With r²SCAN, for the best-conducting or the mean polarisation, we obtain for InLu2C in No. 194 (remark: above a zero of ε1 at 2.90 eV that is too damped to count) a lowest plasmon energy (best-conducting or mean polarization) of 13.75 eV. Calculations on Cu2TlSe2 in No. 139 with r²SCAN+rVV10, for the best-conducting or the mean polarisation yield a lowest plasmon energy (best-conducting or mean polarization) of 1.42 eV. With r²SCAN, for the best-conducting or the mean polarisation, we obtain for TaCsTe3 in No. 194 (wavelength: 633, thickness: 10) a lowest plasmon energy (best-conducting or mean polarization) of 11.25 eV and an interband onset energy (interband ε₂ = 1, best-conducting or average polarisation) of 0.43 eV. Calculations on Co2AlB2 in Cmmm (wavelength: 450, thickness: 10) with PBEsol, for the best-conducting or the mean polarisation yield a lowest plasmon energy (best-conducting or mean polarization) of 23.15 eV. Calculations on LiMgGa in P63/mmc with r²SCAN, for the best-conducting or the mean polarisation yield a lowest plasmon energy (best-conducting or mean polarization) of 12.69 eV. With r²SCAN+rVV10, for the best-conducting or the mean polarisation, we obtain for Rh2NiYSi2 in No. 74 a lowest plasmon energy (best-conducting or mean polarization) of 19.07 eV. With r²SCAN, for the best-conducting or the mean polarisation, we obtain for Ru2SrGe2 in No. 139 (remark: above a zero of ε1 at 0.39 eV that is too damped to count) a lowest plasmon energy (best-conducting or mean polarization) of 15.41 eV. Calculations on PdBaGe in No. 198 with r²SCAN, for the best-conducting or the mean polarisation yield a lowest plasmon energy (best-conducting or mean polarization) of 9.95 eV. With r²SCAN, for the best-conducting or the mean polarisation, we obtain for In8Ba in No. 123 a lowest plasmon energy (best-conducting or mean polarization) of 10.71 eV. With r²SCAN, for the best-conducting or the mean polarisation, we obtain for RhK3Ge in No. 129 a lowest plasmon energy (best-conducting or mean polarization) of 4.86 eV. With r²SCAN+rVV10, for the best-conducting or the mean polarisation, we obtain for RbKAu4 in Cmcm a lowest plasmon energy (best-conducting or mean polarization) of 6.45 eV. Calculations on PdMg5 in No. 123 with r²SCAN, for the best-conducting or the mean polarisation yield a lowest plasmon energy (best-conducting or mean polarization) of 11.02 eV.